DFT results

Formula, Symmetry, System, Functional, Remark, Mean radial displacement of the defect's first coordination shell (positive outward) [Å], Maximum displacement of a host atom from its unrelaxed position [Å]
Sc2InAl3N6, "P-3m1, no. 164", "neutral Sc_Al (site 2 of 2), 48-atom cell", r2SCAN meta-GGA, -, 0.079, 0.095
Ba2AgAuAs2, "P-6m2, no. 187", "neutral v_Ba, 24-atom cell", r2SCAN meta-GGA, -, -0.025, 0.108
PdNF, "P-1, no. 2", "neutral v_F, 36-atom cell", DFT (PBEsol), -, -0.031, 0.120
Fe3Ga, "Pm-3n, no. 223", "neutral Fe_Ga, 32-atom cell", r2SCAN meta-GGA, -, -0.024, 0.025
NaBaScSi2O7, "P2_1/m, no. 11", "neutral v_O (site 2 of 5), 24-atom cell", HSE06 hybrid DFT, -, -0.125, 0.193
KAgO2, "Pmmm, no. 47", "neutral v_O, 32-atom cell", r2SCAN meta-GGA, -, -0.011, 0.118
TiMo3Se7Te, P1, "neutral Mo-on-Se antisite (site 2 of 7), 24-atom cell", r2SCAN+rVV10, "doubtful: the cells may differ in a second way, such as a distortion that only some of them made, so their differences needn't come from the stated change", -0.016, 0.996
Sr3Pd8Au, "C2/m, no. 12", "neutral v_Sr (16-fold site), 36-atom cell", r2SCAN meta-GGA, -, -0.049, 0.332